Computed values

compound, theory, remark, segregation energy from the same defect in bulk NiSi (negative if bound) [eV]
in-plane diffusion of the B interstitial within the (110) twin boundary in MnP-type NiSi, RPBE, "not checked against measurements; the defect's lowest form includes an antisite, and might come apart; some host atoms leave their sites in the lowest form", -0.42